First-principles data

Formula, Case, Method, Remark, Result
SiHF* ⟶ SiH* + F* at the Si-terminated (011) facet of PtSi (lattice constants b < a < c), -, rev-vdW-DF2, not checked against measurements, reaction energy (each species adsorbed separately) -0.38 eV
amorphous Si44O66 cell representing SiOₓ at x = 1.5, "reaction Si-O + H2O → Si-OH + H-O of one molecule with one Si-O bond, mean from a sample of 3 typical bonds", rev-vdW-DF2 on r2SCAN+rVV10 geometries, the same calculation in r2SCAN+rVV10 missed its lab check on reaction energies; the glass is a bond-switching model; at some sites the attacked bond doesn't fully break, "reaction energy (from the free gas and the empty glass, negative if favourable) 0.54 eV"
"silicon (100) surface, 2×1 dimer reconstruction, with one hydrogen atom on each dimer atom", "reaction SiHCl3 → SiHCl2* + Cl* (opening one of the surface's Si-Si bonds), surface cell area 1.18 nm²", HSE06-D3(BJ)//r2SCAN+rVV10, not checked against measurements, reaction energy (from the separated reactants to the adsorbed products) -0.23 eV
surface reaction WOCl4(ads) + SiI3(ads) → WOCl3(ads) + SiClI3(ads) on Si-terminated tetragonal WSi2(112), -, r2SCAN+rVV10//rev-vdW-DF2, this method puts whole depositions too far uphill; the surface itself rearranges; an adsorbate has partly split, reaction energy (each species adsorbed separately) 0.12 eV
SiFI2(ads) → SiI2(ads) + F(ads) on Si-terminated CoSi2(111), -, rev-vdW-DF2, not checked against measurements, reaction energy (each species adsorbed separately) 0.18 eV
"Si0.5Ge0.5(001)-(2×1) at the Si in-plane lattice parameter (ε = −2.0%), otherwise clean", "reaction Cl* + H* → HCl(g) (recombinative desorption) at the two atoms of one dimer (Si-Cl and Si-H), 2.36 nm² supercell", HSE06-D3(BJ)//r2SCAN+rVV10, not checked against measurements; one random arrangement of the alloy, reaction energy (to the separated products) 2.75 eV
"H-terminated Si(001)-(2×1) with a nearby top-layer Sb atom (one atom, nearest equivalent site not bonded to the reaction site)", "reaction H* + H* → H2(g) (recombinative desorption) at the two atoms of one dimer (Si-H and Si-H), bare Sb (no H), cell area 2.36 nm²", rev-vdW-DF2//r2SCAN+rVV10, not checked against measurements, "reaction energy (to the separated products) 1.96 eV; reaction energy (to the adsorbed products, before desorption) 1.90 eV; desorption energy of the gaseous product 0.06 eV"
the reaction SiH3CH3* → SiH2CH3* + H* on Si-terminated MnP-type RhSi(011) (axes b < a < c), -, RPBE//rev-vdW-DF2, not checked against measurements, reaction energy (each species adsorbed separately) -0.95 eV
the reaction Si2H6* → 2 SiH3* on Mo(110) precovered with 7.1 F per nm², 1.12 nm² cell, optB88-vdW//rev-vdW-DF2, "not checked against measurements; the layer rearranges into a higher form than its reference, and a lower one may exist; an adsorbate has partly split; an adsorbed state may be short-lived; it may split as it lands", reaction energy (each species adsorbed separately) -0.71 eV
amorphous HfO2 with 6.7 OH per 100 Å² of surface, "reaction O-H* + HfCp(NMe2)3 → O-Hf(C5H5)(NMe2)2* + HNMe2 (HfCp(NMe2)3 = (cyclopentadienyl)tris(dimethylamido)hafnium) at a full inhibitor layer of benzenethiol (bound by PhSH + OH* → C6H5S* + H2O; 4.2 per nm²), less one molecule per cell,, surface cell area 1.19 nm²", rev-vdW-DF2//r2SCAN+rVV10, "not checked against measurements; a surface atom is drawn up, over an unknown barrier; one patch of a glass that a learned potential made", reaction energy (from the separated reactants to the adsorbed products) -0.50 eV; reaction energy (from the separated reactants to the separated products) -0.10 eV
NiAl(110) with 1.1 Br per nm² on its terrace, "etch step *AlBr + *Br → AlBr2(g) (the Al is an adatom, and takes Br from the terrace), 0.92 nm² supercell", rev-vdW-DF2//r2SCAN+rVV10, not checked against measurements; the open-shell product is less sure, reaction energy (to the separated products) 2.74 eV; desorption energy of the gaseous product 2.95 eV
elementary step Rh(C2H5)(CO)2* + * → Rh(C2H4)(CO)2* + H* on Rh(111), -, r2SCAN+rVV10//rev-vdW-DF2, this method puts whole depositions too far uphill; the slab's lower magnetic state isn't used, reaction energy (each species adsorbed separately) -0.45 eV
amorphous Hf2Si2O5N2, "reaction Hf-N + H2O → Hf-OH + H-N of one molecule with one Hf-N bond, at one 2.17 Å bond picked as typical, with the attacked Hf bonded to 3 N and 5 O, and the leaving N to 1 Si and 3 Hf at angles of 90°, 109° and 125° to the bond", r2SCAN+rVV10, this method missed its lab check on reaction energies; a learned potential made the glass; other bonds change too; the search is unsure in glasses with a metal; the attacked bond doesn't fully break, "reaction energy (from the free gas and the empty glass, negative if favourable) 0.28 eV"
fluorinated α-Al2O3(0001) with 15.3 F/nm², "ligand transfer F* + Si(CH3)4 → CH3* + SiF(CH3)3, which hands CH3 to a top Al atom (originally bonded to 3 O and 3 F), 1.37 nm² supercell", rev-vdW-DF2//r2SCAN+rVV10, not checked against measurements; a surface atom is also pulled from its site, "reaction energy (from the separated reactants to the adsorbed products, before desorption) 1.55 eV"
bare Nb(110), "reaction MoO2Cl2 → MoO2Cl* + Cl* (dissociative adsorption), 1.23 nm² cell", rev-vdW-DF2//r2SCAN+rVV10, not checked against measurements; other bonds change too, reaction energy (from the separated reactants to the product) -6.17 eV
"NH2/H-terminated AlN(10-10), with one NH2 per surface Al and one H per surface N", "reaction N-H* + N-AlCl2* → (N)2AlCl* + HCl (later ligand exchange; following N-H* + AlCl3 → N-AlCl2* + HCl; the grafted Al is bonded to one N and two NH2 of the surface), 0.93 nm² supercell", RPBE//r2SCAN+rVV10, not checked against measurements; may be largely strain; other bonds change too, "reaction energy (to the separated products) 2.25 eV; reaction energy (to the adsorbed products, before desorption) 1.35 eV; desorption energy of the gaseous product 0.90 eV"
elementary step NHN* + * → NH* + N* on Ni(111), -, RPBE//rev-vdW-DF2, not checked against measurements, reaction energy (each species adsorbed separately) -1.13 eV
surface reaction Al(C2H5)3I_ads + Cu_ads → Al(C2H5)2I_ads + Cu(C2H5)_ads on Al-terminated θ-CuAl2(001), -, optB88-vdW//rev-vdW-DF2, this method puts whole depositions too far uphill; the surface itself rearranges, reaction energy (each species adsorbed separately) -0.23 eV
organosilicate glass (SiCOH) with CH3/Si = 2/3 (Si27C18O45H54 model), "reaction Si-CH3 + HF → Si-F + CH4 of one molecule with one Si-CH3 bond, for one representative 1.83 Å Si–C bond, attacked Si coordinated by 3 O and 1 C, leaving C by 3 H and 1 Si, at 108°, 111° and 113° to the breaking bond", r2SCAN+rVV10, this method missed its lab check on reaction energies; the glass is a bond-switching model, "reaction energy (from the free gas and the empty glass, with the by-product removed to the gas, negative if favourable) -1.61 eV"
reaction RuO(chd)* → Ru(chd)* + O* on Ru(10-11), "chd: 1,3-cyclohexadiene", RPBE//rev-vdW-DF2, this method puts whole depositions too far uphill, reaction energy (each species adsorbed separately) -0.37 eV
bare W(110), "reaction HfCp(NMe2)3 → Hf(NMe2)3* + C5H5* (HfCp(NMe2)3 = (cyclopentadienyl)tris(dimethylamido)hafnium), 1.13 nm² cell", optB88-vdW//r2SCAN+rVV10, not checked against measurements, reaction energy (from the separated reactants to the adsorbed products) -2.95 eV
elementary step CH3N(CH)CH3* + * → CH3N(C)CH3* + H* on Co(0001), -, RPBE//rev-vdW-DF2, not checked against measurements, reaction energy (each species adsorbed separately) -0.93 eV
the reaction SiH2Cl2* → SiH2Cl* + Cl* on Si-terminated ZrSi2(021) (axes c < a < b), -, r2SCAN+rVV10//rev-vdW-DF2, not checked against measurements, reaction energy (each species adsorbed separately) -1.68 eV
reaction C2H5* → CH3CH* + H* on Ru/Si-terminated CsCl-type RuSi(110), -, RPBE//rev-vdW-DF2, not checked against measurements, reaction energy (each species adsorbed separately) 0.78 eV
"amorphous SiO2 with a methylated surface, used as a model of SiOCH, having 2.8 Si-CH3 and 1.4 OH per square nanometer", "reaction O-H* + MoF6 → O-MoF5* + HF, surface cell area 1.45 nm²", optB88-vdW//r2SCAN+rVV10, not checked against measurements; one patch of a glass that a learned potential made; the slab may have a lower form, reaction energy (from the separated reactants to the adsorbed products) -0.60 eV; reaction energy (from the separated reactants to the separated products) -0.29 eV; desorption energy of the gaseous product 0.31 eV
"SiH2I_ad → SiH2_ad + I_ad on TiSi2(021) (C49 phase, Si termination, axes b > c > a)", -, rev-vdW-DF2, not checked against measurements, reaction energy (each species adsorbed separately) -0.51 eV
splitting of surface-bound Ta(NH3)F5 into surface-bound TaF5 and NH3 on the nitrogen-terminated (10-11) face of the epsilon phase of TaN, -, r2SCAN+rVV10//rev-vdW-DF2, this method puts whole depositions too far uphill, reaction energy (each species adsorbed separately) -0.53 eV
Ti(HI)NI3* dissociation into TiNI3* and HI* on the N/Ti-terminated TiN(100) surface, -, optB88-vdW//rev-vdW-DF2, this method puts whole depositions too far uphill, reaction energy (each species adsorbed separately) -0.13 eV
reaction Al(iPr-amd)(C2H5)2* → Al(iPr-amd)(C2H5)* + C2H5* on Al/Co-terminated CoAl(110), "iPr-amd: N,N'-diisopropylacetamidinate", rev-vdW-DF2, this method puts whole depositions too far uphill, reaction energy (each species adsorbed separately) -0.84 eV
the reaction CCN* → C2* + N* on Si-terminated tetragonal MoSi2(112), -, RPBE//rev-vdW-DF2, not checked against measurements; the surface itself rearranges, reaction energy (each species adsorbed separately) 0.61 eV
the reaction cyclo[CH2CH2CH2CHCHCH]* → chd* + H* on Cu(111), "chd: 1,3-cyclohexadiene", optB88-vdW//rev-vdW-DF2, not checked against measurements, reaction energy (each species adsorbed separately) 0.29 eV
surface reaction Al(Me-amd)Cl(ads) → AlCl(ads) + Me-amd(ads) on RhAl(110) with mixed Al/Rh termination, "Me-amd: N,N'-dimethylacetamidinate", RPBE//rev-vdW-DF2, this method puts whole depositions too far uphill, reaction energy (each species adsorbed separately) 0.31 eV